Computed values

Task: estimate the r²SCAN result for interstitial Be in zinc-blende ZnS [F-43m] (in the lowest form on its migration path) (remark: not checked against measurements).
Answer: isotropic principal value of the elastic dipole (positive if it expands the crystal) (charge +2, Fermi level at the valence band top) 8.8 eV